{"formula": "LuSb₅TeO₁₂", "sg": "P1, #1", "xc": "HSE06+D3", "mean distance from Lu to its 3 nearest neighbours [Å]": 2.166}